{"formula": "Ga₃WHf₂", "sg": "R3̄m, #166", "xc": "MACE-MPA-0 (machine-learned potential)", "formation enthalpy [eV atom⁻¹]": -0.3}
{"formula": "Mo₂W₄Nb₃Ta₃", "sg": "I4/mmm, #139", "xc": "N12", "formation enthalpy [eV atom⁻¹]": -0.1}
{"formula": "GaInPd₉Ta", "sg": "I4/mmm, #139", "xc": "BEEF-vdW", "remark": "doubtful: it includes the strain energy of another functional's geometry", "formation enthalpy [eV atom⁻¹]": -0.4}
{"formula": "ordered ZrSn₀.₁₂₅Si₀.₃₇₅Ge₀.₅", "sg": "Cm, #8", "xc": "DFT (PBEsol)", "formation enthalpy [eV atom⁻¹]": -0.9}
{"formula": "Sn₃InLa₃", "sg": "C2/m, #12", "xc": "PET-OMat-S (machine-learned potential)", "formation enthalpy [eV atom⁻¹]": -0.7}
{"formula": "Pb₃Cd₅S₂Se₂Te₄", "sg": "Fmmm, #69", "xc": "PET-OMAD-S (machine-learned potential)", "formation enthalpy [eV atom⁻¹]": -0.3}
{"formula": "Cu4Zn4Al", "sg": "I4/mmm", "xc": "r2SCAN+D4", "remark": "doubtful: it includes the strain energy of another functional's geometry", "formation enthalpy [eV atom⁻¹]": -0.1}
{"formula": "HfTa3Si2", "sg": "Fmm2", "xc": "hybrid DFT (HSE06)", "remark": "doubtful: it includes the strain energy of another functional's geometry", "formation enthalpy [eV atom⁻¹]": -0.7}
{"formula": "Mo₄TaSe₁₀", "sg": "P1, #1", "case": "nanosheet, 1 monolayer", "xc": "rVV10", "formation enthalpy [eV atom⁻¹]": -0.5}
{"formula": "MnAsS4", "sg": "C2/m", "xc": "hybrid DFT (HSE06)", "remark": "doubtful: it includes the strain energy of another functional's geometry", "formation enthalpy [eV atom⁻¹]": -0.2}
{"formula": "Ga₂Y₅Ge₂", "sg": "Cm, #8", "xc": "DFT (PBEsol)", "formation enthalpy [eV atom⁻¹]": -0.8}
{"formula": "Ti₂TaHfSe₈", "sg": "Cm, #8", "case": "nanosheet, 1 monolayer", "xc": "r2SCAN+SOC", "remark": "doubtful: it includes the strain energy of another functional's geometry", "formation enthalpy [eV atom⁻¹]": -1.2}
{"formula": "ordered Mg₀.₄Cd₀.₆S", "sg": "R3̄m, #166", "xc": "DFT (PBEsol)", "formation enthalpy [eV atom⁻¹]": -0.9}
{"formula": "Al₂Au₄Sr₃", "sg": "C2/m, #12", "xc": "DFT (r2SCAN)", "formation enthalpy [eV atom⁻¹]": -0.7}
{"formula": "Sn₂SbAsSTe₄", "sg": "C2/m, #12", "xc": "DFT (LDA)", "remark": "doubtful: it includes the strain energy of another functional's geometry", "formation enthalpy [eV atom⁻¹]": -0.2}
{"formula": "Sn₂Ca₆NF", "sg": "Fm3̄m, #225", "xc": "DFT (LDA)", "formation enthalpy [eV atom⁻¹]": -1.5}
{"formula": "Ca4Al3GaAs4O4", "sg": "Cm", "xc": "DFT (PBEsol)", "formation enthalpy [eV atom⁻¹]": -1.8}
{"formula": "Co₂Ti₂Y", "sg": "I4/mmm, #139", "xc": "DFT (PBEsol)", "formation enthalpy [eV atom⁻¹]": -0.3}
{"formula": "MnTaGe", "sg": "P6̄2m, #189", "xc": "hybrid DFT (HSE06)", "remark": "doubtful: it includes the strain energy of another functional's geometry", "formation enthalpy [eV atom⁻¹]": -0.2}
{"formula": "Li2ThBr6", "sg": "P-31m", "xc": "r2SCAN+rVV10+SOC", "formation enthalpy [eV atom⁻¹]": -2.1}
{"formula": "Ni₅Ta", "sg": "C2/m, #12", "xc": "DFT (PBEsol)", "formation enthalpy [eV atom⁻¹]": -0.3}
{"formula": "CoIrLa₆", "sg": "R3̄, #148", "xc": "optPBE-vdW", "remark": "doubtful: it includes the strain energy of another functional's geometry", "formation enthalpy [eV atom⁻¹]": -0.3}
{"formula": "Sn₃ZrTe₄S₄", "sg": "P2/m, #10", "xc": "rev-vdW-DF2", "formation enthalpy [eV atom⁻¹]": -0.5}
{"formula": "ordered Sn₂SbTe₂.₅Se₁.₅", "sg": "P1, #1", "xc": "SevenNet-0 (machine-learned potential)", "remark": "doubtful: it relaxed to a cell whose proportions differ from the given one's by over 8%", "formation enthalpy [eV atom⁻¹]": -0.2}